Calculated properties

| formula | theory | remark | electron Schottky barrier [eV] | hole Schottky barrier [eV] |
|---|---|---|---|---|
| ZrSi₂ on CdS(0001) | r2SCAN with HSE06 band edges | this method failed a lab check: a barrier's change between two contacts on one III–V crystal; this method failed a lab check: a barrier's change between two nitrides or other such compounds on Si or Ge | -0.16 | 2.32 |
| tetragonal Pd₄Se(100) on top of monoclinic SrBiO₃(011) | r2SCAN+rVV10 with HSE06 band edges | this method failed a lab check: a barrier's change between two metals on one substrate | 0.51 | 0.58 |